gas-phase ligand-exchange TS for WH2Cl3 + SiH4 → WH3Cl2 + SiH3Cl, on the S = 1/2 spin surface | ωB97X-D3(BJ) | d(Si–Cl) of the forming bond 2.24 Å | MBO(Si···Cl) for the bond being formed 0.75
the product complex of the gas-phase ligand exchange ReCl5 + SiH2Cl2 → ReHCl4 + SiHCl3, triplet | ωB97X-D3(BJ) | separation of the silicon and chlorine atoms between which the reaction forms a bond 2.08 Å | Mayer bond order of the new Si–Cl bond made by the reaction 0.99
gas-phase ligand-exchange TS for CrO2Cl2 + SiH(CH3)3 → CrH(O)2Cl + SiCl(CH3)3, reaction path with spin multiplicity 1 | ωB97X-D3(BJ) | d(Si–Cl) of the forming bond 2.46 Å | MBO(Si···Cl) for the bond being formed 0.49
the transition state in the aqueous cleavage of the Si-Cl bond of Si(SiH3)3-Cl (a cluster model of silicon after a halogen's etch) by water, no further explicit waters, etchant at 1 mol/L, direct path with no adduct; at this point: Si-O forms, Si-Cl breaks and H transfer | B3LYP-D4/C-PCM | Si-Cl bond distance (bond to the leaving group) 2.375 Å | absolute value of the imaginary frequency 120 cm^-1 | incipient Si–O bond length 2.009 Å | ∠(incoming group···central atom–leaving group) 77 degrees
reactant complex of the gas-phase oxidative addition Ir(EtCp)(CO) + SiH2Cl2 → Ir(SiH2Cl)(EtCp)Cl(CO), triplet electronic state | ωB97X-D3(BJ) | Si-Cl bond length (bond that breaks during the reaction) 2.24 Å | Mayer bond order of the reaction's scissile Si–Cl bond 0.80 | separation of the iridium and silicon atoms between which the reaction forms a bond 2.37 Å | Mayer bond order of the new Ir–Si bond made by the reaction 0.69 | separation of the iridium and chlorine atoms between which the reaction forms a bond 2.86 Å | Mayer bond order of the new Ir–Cl bond made by the reaction 0.25
transition state of the ligand-exchange reaction Ti(CH3)Cl3 + SiH3N(CH3)2 → Ti(N(CH3)2)(CH3)Cl2 + SiH3Cl in the gas phase, reaction path with spin multiplicity 1 | ωB97X-D3(BJ) | d(Si–Cl) of the forming bond 2.15 Å | MBO(Si···Cl) for the bond being formed 0.85
gas-phase silyl group transfer between MoCl5 and Si2Cl6 producing Mo(SiCl3)Cl4 and SiCl4 | ωB97X-D3(BJ) | new Si–Cl bond length in the second product 2.02 Å | BO_Mayer(Si–Cl) of the new bond in product 2 1.25 | Si Hirshfeld charge (product 2) 0.34 e
entrance-channel complex of the gas-phase SiH2ClCH3 + Al(CH3)3 → SiH2(CH3)2 + Al(CH3)2Cl exchange reaction, in the singlet electronic state | ωB97X-D3(BJ) | Si-Cl bond length (bond that breaks during the reaction) 2.10 Å | Mayer bond order of the reaction's scissile Si–Cl bond 0.97 | Al-C bond length (bond that breaks during the reaction) 1.97 Å | Mayer bond order of the reaction's scissile Al–C bond 1.03 | separation of the silicon and carbon atoms between which the reaction forms a bond 3.66 Å | Mayer bond order of the new Si–C bond made by the reaction 0.00